## Y4Pt4GaSn (P4/mbm)
OFR2 results
remark: doubtful: it includes the strain energy of another functional's geometry
energy relative to the P4/m ordering: -0.825 meV per atom